vdW-DF-cx run on ScTi3N4 (Pm-3m) (remark: doubtful: it includes the strain energy of another functional's geometry) finished: energy of mixing ΔE_mix (reference states: ScN and TiN, both in space group Fm-3m) = 21.67 meV/atom
DFT-PBEsol run on Sc3TiN4 (Pm-3m) (remark: doubtful: it includes the strain energy of another functional's geometry) finished: energy of mixing ΔE_mix (reference states: ScN and TiN, both in space group Fm-3m) = 10.35 meV/atom